the reaction Co(CO)* → Co* + CO* on Si-terminated CoSi2(111) precovered with 16.1 Si per nm², 1.12 nm² cell / harmonic transition-state theory on RPBE//rev-vdW-DF2 (remark: the saddle has no imaginary mode on a rigid slab) / log10 of the forward rate constant in s⁻¹ at 200 °C: -6.9 / log10 of the forward rate constant in s⁻¹ at 300 °C: -3.4 / log10 of the forward rate constant in s⁻¹ at 400 °C: -1.0 / lg(k_rev/s⁻¹) at 300 °C, site-normalised, unit coverages: 12.4